Computed values

r2SCAN meta-GGA gives Lu4O5 (C2/m, #12) an enthalpy of formation of -3.5 eV/atom.
r2SCAN meta-GGA predicts that In (R-3m, #166) (spin-paired calculation) has an enthalpy of formation of 0.0 eV/atom.
r2SCAN meta-GGA gives AlV3N4 (P6_3/mmc, #194) an enthalpy of formation of -1.4 eV/atom.
r2SCAN meta-GGA predicts that Sr2AgF7 (P-1, #2) (spin-paired calculation) has an enthalpy of formation of -3.0 eV/atom.
r2SCAN meta-GGA gives TbFeSi (I4_1md, #109) an enthalpy of formation of -0.4 eV/atom.
r2SCAN meta-GGA gives CuCr4VOS7 (R3m) an enthalpy of formation of -1.1 eV/atom.
r²SCAN+rVV10 gives PtSb2S4 (I4cm) an enthalpy of formation of -0.3 eV/atom.
r2SCAN meta-GGA gives MnGaSi (P4/nmm, #129) an enthalpy of formation of -0.1 eV/atom.